Formula	Symmetry	System	Method	E_surf [J m-2]
tetragonal ordered MgTe0.8S0.2	#119	(118) facet	r2SCAN+rVV10	0.6
monoclinic Y2Ge2O7	#11	(011) facet	r2SCAN meta-GGA	1.1